When a Zn atom (bonded to 4 O; 3.37 Å from the defect) at interstitial H (charge -1; as H on metal; nearest metals Zn at 1.7 Å, In at 1.8 Å, Zn at 2.7 Å, Zn at 2.8 Å and Zn at 3.0 Å) in amorphous In-Ga-Zn oxide (In:Ga:Zn = 2:1:3) is calculated with DFT (r2SCAN) (remark: such values missed their lab check; a learned potential made the glass; usually not the lowest form at this charge; includes a lasting rearrangement of the glass; the sign means little, as η is near 1), the ⁶⁷Zn NQCC (C_Q) is -24.3 MHz and the EFG tensor asymmetry is 0.92.
We ran HSE06 on r2SCAN geometries on a Zn atom (bonded to 4 O; 2.32 Å from the defect) at an O vacancy (charge +2; the missing O was bonded to 1 In and 2 Zn; nearest metals In at 2.1 Å, Zn at 2.3 Å, Zn at 2.4 Å, Zn at 3.1 Å and Zn at 3.1 Å) in amorphous In-Zn oxide (In:Zn = 1:5) (remark: such values missed their lab check; a learned potential made the glass; the sign means little, as η is near 1) and found that its ⁶⁷Zn NQCC (C_Q) is 32.2 MHz.
When a Zn atom (bonded to 4 O; 3.23 Å from the defect) at an O vacancy (charge +2; the missing O was bonded to 2 In and 1 Zn; nearest metals In at 2.3 Å, Zn at 2.6 Å, Zn at 2.8 Å, In at 2.9 Å and Zn at 3.2 Å) in amorphous InGaZnO_x (In/Ga/Zn molar ratio 2/1/2) is calculated with HSE06 on r2SCAN geometries (remark: such values missed their lab check; a learned potential made the glass), the ⁶⁷Zn NQCC (C_Q) is -20.6 MHz.
We ran HSE06 on r2SCAN geometries on a Zn atom (bonded to 5 O; 3.86 Å from the defect) at interstitial H (charge -1; as a hydroxyl; nearest metals Zn at 2.2 Å, In at 2.5 Å, Zn at 2.5 Å, Zn at 2.6 Å and Zn at 2.7 Å) in indium zinc oxide (amorphous, 1 In per 2 Zn) (remark: such values missed their lab check; a learned potential made the glass; it may ionize in a larger cell; metals trap two of the electrons, and in HSE06 such forms are almost never as stable as charge +1; includes a lasting rearrangement of the glass) and found that its ⁶⁷Zn NQCC (C_Q) is 7.8 MHz.
We ran HSE06 on r2SCAN geometries on a Zn atom (bonded to 4 O at 1.93 to 2.00 Å) in amorphous Ga-Zn oxide (Ga:Zn = 1:2) (defect-free, quenched sample 5) (remark: such values missed their lab check; a learned potential made the glass) and found that its ⁶⁷Zn NQCC (C_Q) is -11.4 MHz.
When a Zn atom (bonded to 4 O and 1 H; to 5 O without the defect; 1.79 Å from the defect) at an O vacancy holding one H (charge +1; as H on metal; the missing O was bonded to 2 In and 2 Zn; nearest metals Zn at 1.7 Å, Zn at 1.8 Å, In at 2.5 Å, In at 2.7 Å and Zn at 3.6 Å) in amorphous InGaZnO_x (In/Ga/Zn molar ratio 3/1/1) is calculated with LAK on r2SCAN geometries (remark: such values missed their lab check; a learned potential made the glass), the ⁶⁷Zn NQCC (C_Q) is 18.6 MHz.
We ran HSE06 on r2SCAN geometries on a Zn atom (bonded to 4 O at 1.93 to 2.03 Å) (the lower in coupling of 2 such) in amorphous Ga-Zn oxide (Ga:Zn = 1:5) (defect-free, quenched sample 3) (remark: such values missed their lab check; a learned potential made the glass) and found that its ⁶⁷Zn NQCC (C_Q) is -18.4 MHz.
We ran LAK on r2SCAN geometries on a Zn atom (bonded to 4 O; 3.26 Å from the defect) at an O vacancy (charge +2; the missing O was bonded to 1 In and 2 Ga; nearest metals Ga at 2.4 Å, In at 2.5 Å, Ga at 2.5 Å, Zn at 2.9 Å and Zn at 3.3 Å) in amorphous InGaZnO_x (In/Ga/Zn molar ratio 1/3/2) (remark: such values missed their lab check; a learned potential made the glass) and found that its ⁶⁷Zn NQCC (C_Q) is 19.7 MHz.